Formula; Symmetry; Functional; Result
BaSn₂P₂; R3̄m; r2SCAN+rVV10; "mass density 5.30 g/cm^3; energy relative to competing phases 6 meV atom⁻¹; E_coh per atom 3.86 eV per atom"
Sr2Zn5Si3; P4mm; DFT-r2SCAN; "mass density 5.10 g/cm^3; energy relative to competing phases 4 meV atom⁻¹; E_coh per atom 2.85 eV per atom; density of states at the Fermi level 0.25 per eV per atom"
SrSc₁₅Ge₃₂; Cm; DFT-r2SCAN; "mass density 5.67 g/cm^3; energy relative to competing phases 60 meV atom⁻¹; E_coh per atom 4.42 eV per atom; density of states at the Fermi level 0.43 per eV per atom"
Hf₃NiC; Cmcm; DFT-r2SCAN; "mass density 12.56 g/cm^3; energy relative to competing phases 10 meV atom⁻¹; E_coh per atom 6.93 eV per atom; density of states at the Fermi level 0.62 per eV per atom"
Cd₂ZnTe₃; Cc; r2SCAN+rVV10; "mass density 5.77 g/cm^3; energy relative to competing phases 4 meV atom⁻¹; E_coh per atom 2.49 eV per atom"
testibiopalladite (PdSbTe); -; r2SCAN+rVV10; "mass density 8.31 g/cm^3; energy relative to competing phases -33 meV atom⁻¹; E_coh per atom 3.63 eV per atom; density of states at the Fermi level 0.43 per eV per atom"
Zn₄Te₃Se; I4̄2m; r2SCAN+rVV10; "mass density 5.64 g/cm^3; energy relative to competing phases 12 meV atom⁻¹; E_coh per atom 2.71 eV per atom"
Hg₄BeTe₅; I4̄; r2SCAN+rVV10; "mass density 7.60 g/cm^3; energy relative to competing phases 10 meV atom⁻¹; E_coh per atom 2.15 eV per atom"